We ran PBEsol on r2SCAN geometries on Sb dissolved in Ta$_2$N (tantalum heminitride) (P$\bar{3}$1m, #162) (chemical-potential range limited by precipitation of the pure elements or by vacancies forming spontaneously, without other compounds as competing phases) (remark: the same calculation in r2SCAN missed its lab check; this route is in doubt) and found that its equilibrium activation energy Q for diffusion via Ta vacancies in the Ta-rich limit, measured from its lowest-energy site is 5.70 eV and its equilibrium activation energy Q for diffusion via Ta vacancies in the N-rich limit, measured from its lowest-energy site is 4.12 eV.